Simulation summary

Compound & Symmetry & Case & Functional & Remark & Result \\
\hline
hexagonal erbium chloride (ErCl$_3$) & P6$_3$/mmc & - & r2SCAN+rVV10 & 4f moments left out & net moment 0.00 μB per atom \\
tetragonal MnInAlS$_4$ & I-4 & - & r2SCAN, with HSE06's ε∞ & - & highest vibration at Γ, with the longitudinal shift 464 cm⁻¹; largest principal refractive index 2.22 \\
stillwellite-type lead borophosphate & - & - & r2SCANh & - & net moment 0.00 μB per atom \\
LaGeSbO6 & P312 & temperature: 300 & HSE & - & lattice thermal conductivity along c at 300 K by the Boltzmann equation in HSE06 7.64 W/(m K) \\
cubic Er$_4$PtCd & F-43m & (311) face & r²SCAN & - & surface energy 1.24 J/m² \\
tetragonal Al$_2$MoO$_6$ & P4$_2$/mnm & - & time-dependent r2SCAN & - & main peak of electron energy loss by TDDFT 26.4 eV \\
CdZn4Te4S & I-4 & - & HSE & - & computed band gap 2.17 eV \\
BaInSb & Pnma & (001) surface & r2SCAN+rVV10 & - & work function 3.60 eV \\